When the zirconium-oxygen pair (Zr(Y)–O(i)) in cubic Y2O3 (charge +1, on the Y site with 6 O at 2.25 to 2.33 Å, atom: Y with 7 O at 2.24 to 2.50 Å, 2.4 Å from the defect) is calculated with r²SCAN ΔSCF (remark: such values missed their lab check, which had only other elements), the core-level Y 3d binding-energy shift (relative to the same site in the perfect crystal) is 0.58 eV, the core-level Y 3d binding-energy shift (relative to the mean over Y's sites in the perfect crystal) is 0.56 eV, the initial-state part of the Y 3d shift (relative to the same site in the perfect crystal) is 0.61 eV and the final-state (screening) part of the Y 3d shift (relative to the same site in the perfect crystal) is -0.03 eV.
We ran DFT-PBEsol on Nb randomly substituted for Ti in orthorhombic TiSi2 (Fddd) (6.2 defects per 100 lattice sites, i.e. 19% of the Ti sublattice) and found that its density is 4.47 g/cm³ and its volume change from the perfect crystal with as many sites (uncertain by 0.5 points or more) is 1.0 %.
We ran DFT-r2SCAN on H interstitial in 1:1:1 (In:Ga:Sn) amorphous In-Ga-Sn oxide (charge -1 (hydroxyl), O–Ga bond length 2.04 Å, O–In 2.09 and 2.64 Å, H to next O 1.45 Å) (remark: a learned potential made the glass; this method's wavenumbers just missed their lab check) and found that its harmonic O-H stretch wavenumber is 2796 cm-1, its O-H bond length is 1.008 Å and its Bader charge of H is 0.62 e.
When a single Co adatom on Au(111) under 1.5% of biaxial compression is calculated with DFT-PBEsol (remark: not checked against measurements), the hopping diffusion barrier in the easiest direction is 0.116 eV.
We ran DFT-HSE06 on substitutional mercury on the hafnium site (Hg(Hf)) in monoclinic HfO2 (P21/c) (charge -3, spin 1/2, about C1 symmetry, nucleus: Hg with 6 O at 2.28 to 2.59 Å, part of the defect and with the most spin) (remark: this charge is never the stable one) and found that its net spin on the atom (in its Voronoi cell) is 0.456 electrons, its net s spin on the atom (in its PAW sphere) is 0.412 electrons, its net p spin on the atom (in its PAW sphere) is 0.010 electrons and its net d spin on the atom (in its PAW sphere) is 0.004 electrons.
When the first transition state in the aqueous cleavage of the In-O bond of In(OH)2(H2O)-OZn(OH)(H2O)2 (a cluster model of an oxide of In, Ga, Zn or Sn, such as IGZO or ITO) by HF with H3O⁺ (3 further explicit waters, etchant at 1 mol/L, its parts already together, a path on which the metal first binds the new group; at this point: In-F forms) is calculated with ωB97M-V/SMD//B3LYP-D4, the In-O Wiberg bond order (bond to the leaving group) is 0.46.
We ran DFT-HSE06 on C on N's site next to C on N's site in wurtzite AlN (P63mc) (charge +1, spin 1/2, about Cs symmetry, nucleus: Al with 2 N at 1.82 Å and 2 C at 1.87 to 1.97 Å, 1.87 Å from the atom with the most spin) (remark: this charge is never the stable one) and found that its quadrupole coupling eQVzz/h of ²⁷Al is 16.5 MHz, its field-gradient asymmetry η is 0.19, its net spin on the atom (in its Voronoi cell) is -0.002 electrons, its net s spin on the atom (in its PAW sphere) is -0.002 electrons and its net p spin on the atom (in its PAW sphere) is -0.004 electrons.
We ran r²SCAN with semicore states on an O atom (bonded to 1 In and 2 Ga at 1.85 to 2.14 Å) in indium gallium oxide (amorphous, 1 In per 5 Ga) (defect-free quenched configuration #4) (remark: such values missed their lab check; a learned potential made the glass; the sign means little, as η is near 1) and found that its quadrupole coupling C_Q of ¹⁷O is 4.30 MHz.
We ran DFT-HSE06 on the gallium-zirconium pair (Ga(Al)–Zr(Al)) in α-Al2O3 (R-3c) (charge 0, spin 1/2, about C1 symmetry, nucleus: Ga with 6 O at 1.89 to 2.08 Å, part of the defect, 2.85 Å from the atom with the most spin) (remark: this charge is never the stable one; the isotropic part lacks core polarization) and found that its isotropic ⁶⁹Ga hyperfine coupling a is -8.51 MHz and its axial ⁶⁹Ga hyperfine coupling b (A∥ = a + 2b) is 0.88 MHz.
We ran r²SCAN+rVV10 on the reaction Ta-O-H* + SiCl4 → Ta-O-SiCl3* + HCl (next cycle's ligand exchange; following O-H* + TaCl5 → O-TaCl4* + HCl and then O-TaCl4* + H2O → O-TaCl3(OH)* + HCl and then O-TaCl3(OH)* + H2O → O-TaCl2(OH)2* + HCl and then O-TaCl2(OH)2* + H2O → O-TaCl(OH)3* + HCl and then O-TaCl(OH)3* + H2O → O-Ta(OH)4* + HCl; the grafted Ta is bonded to one O and one OH of the surface) on α-cristobalite SiO2(101) with 4.9 single silanols per nm² (1.63 nm² cell) (remark: this method missed its lab check on barriers) and found that its activation barrier (from the adsorbed state) is 0.58 eV, its transition-state energy (relative to the separated reactants) is -0.03 eV, its reverse barrier (from an intermediate) is 1.31 eV and its overall barrier (largest rise from any state to a later one, desorption included) is 0.89 eV.
We ran DFT-PBEsol on the band of the skeletal bend at CH bonded to two C and Ru (the 3rd highest in wavenumber of 3 such; 3 modes per cell) at the reacting site after the step RuCp2 → Ru(C5H5)* + C5H5* on clean (0001) surface of ruthenium (cell covering 1.0 square nanometres) (remark: not checked against measurements; the product may have lower forms) and found that its infrared intensity (per cell, field normal to the surface) is 0.1 km/mol.
When the BCl2⁻ channel of dissociative electron attachment to gaseous BCl2(hmds), with loss of neutral hmds (hmds: bis(trimethylsilyl)amido) is calculated with B2GP-PLYP-D3(BJ)//ωB97X-D3(BJ) (remark: not checked against measurements), the thermochemical threshold energy at 0 K is 4.44 eV.
We ran rev-vdW-DF2 on an ordered monolayer of the phosphonic acid C11H26NO3P (R-PO(OH)2 → RPO3H* + ½ H2, R = 11-aminoundecyl) on bare Co(0001) (4.76 molecules per nm², 1 per cell) (remark: not checked against measurements; uncertain by about 0.2 μB) and found that its change in the ferromagnetic slab's spin moment on coating is 0.0 μB per molecule.
When Al(Me-amd)(C2H5)2 adsorbed on Al/Cu-terminated η2-CuAl(001) (axes b < c < a) (Me-amd: N,N'-dimethylacetamidinate) is calculated with optB88-vdW//rev-vdW-DF2 (remark: the same calculation in rev-vdW-DF2 missed its lab check), the adsorption energy (negative if bound) is -2.11 eV and the formation energy (against Al(s), CH4(g), NH3(g) and H2(g)) is 3.70 eV.
We ran optB88-vdW on rev-vdW-DF2 geometries on an ordered monolayer of the phosphonic acid C6H2F5O3P (R-PO(OH)2 → RPO3H* + ½ H2, R = pentafluorophenyl) on bare Ir(111) (3.14 molecules per nm², 2 per cell) (remark: not checked against measurements; noisy by about 0.05 eV) and found that its work function of the uncoated surface is 5.77 eV.
When an O atom (bonded to 1 In, 1 Ga and 1 Zn; 2.89 Å from the defect) at an O vacancy (charge 0; the missing O was bonded to 1 In and 3 Zn; nearest metals Zn at 1.5 Å, Zn at 1.6 Å, Zn at 1.6 Å, In at 2.4 Å and Zn at 3.6 Å) in amorphous In-Ga-Zn oxide (In:Ga:Zn = 1:1:4) is calculated with DFT-r2SCAN (remark: such values missed their lab check; a learned potential made the glass), the quadrupole coupling C_Q of ¹⁷O is 4.52 MHz and the field-gradient asymmetry η is 0.35.
We ran LDA on r²SCAN+rVV10 geometries on a metal–ferroelectric–metal stack (P4mm PbZr0.5Ti0.5O3 (001) film, NiAl (001) electrodes with Ni termination, short-circuited) (17 cation planes thick, ending in PbO, ordered alloy, CsCl-type NiAl strained to fit the film, abrupt single-domain model) (remark: the same calculation in HSE06 missed its lab check) and found that its electron barrier (interface that the polarization points away from) is 1.23 eV, its electron barrier (interface that the polarization points toward) is 0.54 eV, its hole barrier (interface that the polarization points away from) is 1.11 eV and its hole barrier (interface that the polarization points toward) is 1.81 eV.
We ran DFT-r2SCAN on an Ni atom inserted into amorphous Ta2O5 (charge state q = 0, arithmetic mean over cells) (remark: a learned potential made the glass) and found that its Bader charge of Ni (at the transition state of migration) is 0.47 e, its net spin moment (at the transition state of migration) is 0.0 μB, its distance from Ni to its nearest atom (at the transition state of migration) is 1.83 Å and its strain energy of the glass (at the transition state of migration) is 0.75 eV.
When the carbon-sulfur pair (C(P)–S(P)) in InP (charge 0, atom: C with 4 In at 2.21 to 2.24 Å, part of the defect) is calculated with PBEsol ΔSCF on r²SCAN geometries (remark: such values missed their lab check; one k-point can split like atoms by about 0.3 eV), the core-level C 1s binding-energy shift (relative to C on P's site at charge -1) is 0.29 eV.
We ran optB88-vdW on rev-vdW-DF2 geometries on an ordered monolayer of the sulfonic acid C18H38O3S (R-SO3H → RSO3* + ½ H2, R = octadecyl) on (110) face of bare tantalum (Γ = 4.35 molecules nm⁻², 1/cell) (remark: this kind of calculation missed its lab check; such changes were mostly too negative; noisy by about 0.05 eV; its size may be too small, as electrons can leak through the layer) and found that its change in work function on coating is -3.36 eV.
We ran DFT-r2SCAN on Zn on Ni's site in NiSi2 (Fm-3m) and found that its Bader charge of Zn is -0.17 e, its magnetic moment of Zn is 0 μB and its shortest Zn-Si distance is 2.44 Å.
When the etch step (*N)2(*NH)SiCl + HF(g) + H2O(g) → (*N)2SiClF + *NH2 + H2O(g) (HF breaking the Si-N back bond (to *NH), with H2O as the proton's relay) on β-Si3N4(0001) at surface densities of 6.0 Cl nm⁻² and 6.0 NH nm⁻² (computational cell spanning 1.50 nm² in the surface plane) is calculated with HSE06-D3(BJ)//r²SCAN+rVV10 (remark: r2SCAN+rVV10 missed its lab check on barriers; a lower path may exist; the path runs on past a lower adduct), the activation barrier (from the adsorbed state) is 2.36 eV, the transition-state energy (relative to the separated reactants) is 1.69 eV and the reverse barrier (from an intermediate) is 1.27 eV.
When substitutional palladium on the gallium site (Pd(Ga)) in GaP (total spin moment of 2 μB in the -1 charge state and 1 μB in the -2 charge state) is calculated with DFT-r2SCAN (remark: the spin is unsure; such energies were too low in their lab check), the vertical emission energy if radiative (electron capture at charge -1) is 0.49 eV, the vertical photoionization energy (electron release from charge -2) is 0.81 eV, the vertical emission energy if radiative (hole capture at charge -2) is 1.04 eV and the vertical photoionization energy (hole release from charge -1) is 1.35 eV.
When a free-standing 1.54 nm diameter [001] nanowire of HfSi2 (Cmcm) (42 atoms per repeat, as Hf14Si28, 300 K, current along the wire, by projection on atomic spheres) is calculated with DFT-r2SCAN (remark: partly reconstructed from the ideal cut), the share of the ballistic conductance (on the undercoordinated atoms) is 64.0 %.